Calculated properties

HSE06 on r²SCAN geometries run on amorphous InGaZnO4 of low density (4.75 g/cm³), O atom (neighbours Zn at 1.90 Å (which has 4 O), In at 2.05 Å (4 O), In at 2.10 Å (5 O); 2.63 Å from the defect) at interstitial H (charge 0; as H on metal; nearest metals In at 1.8 Å, Ga at 3.0 Å, Ga at 3.6 Å, Zn at 3.6 Å and Zn at 4.3 Å) (remark: a learned potential made the glass; the structure isn't a minimum in HSE06; this form is never the stable one in HSE06) finished: net s spin on the atom (in its PAW sphere) = 0.005 electrons, net p spin on the atom (in its PAW sphere) = 0.150 electrons